{"formula": "SiClOC(CH3)(CHC(CH3)(O)) adsorbed on Sc/Si-terminated ScSi(010) (axes c < a < b)", "xc": "RPBE//rev-vdW-DF2", "remark": "the same calculation in rev-vdW-DF2 missed its lab check; the program warned about an electronic state", "formation energy (against CH4(g), H2O(g), SiH4(g), HCl(g) and H2(g)) [eV]": 3.62}